r2SCAN run on interstitial nitrogen in the Σ5 (310)[001] symmetrical tilt grain boundary of face-centred cubic Cu, 40-site bicrystal (narrowest width 3.6 Å, GBs 12 Å apart) with one N per 0.20 nm² of GB, stretched normal to the GB plane at 0 K with the lateral cell vectors frozen (remark: not checked against measurements) finished: change in ideal tensile strength relative to the clean grain boundary = -27.6 %
r2SCAN run on Ga substituting for Ag at the Σ9 (221)[1-10] symmetric tilt grain boundary in fcc Ag, one Ga atom per 0.51 nm² of boundary, pulled along its normal at 0 K with the lateral lattice held, 80-site bicrystal 5.8 Å across at its narrowest with boundaries 14 Å apart (remark: not checked against measurements; the boundary with Ga gave way in part first, so it may depend much on the loading steps; the clean boundary gave way in part first, so it may depend much on the loading steps; too small to tell from the scatter between runs) finished: change in ideal tensile strength relative to the clean grain boundary = -1.7 %